Calculated properties

bilayer of WSSe (S-W-Se from the bottom) on WSSe (Se-W-S from the bottom) midway between AbA BcB and AbA CaC stacking, under a vertical pressure of 8 GPa, sites lettered from the bottom, anions in capitals / optB86b-vdW (remark: not checked against measurements; sensitive to the choice of valence shells) / relative stacking enthalpy (AbA BcB set to zero): 60.38 meV per unit cell / interlayer distance between facing atomic planes: 2.623 Å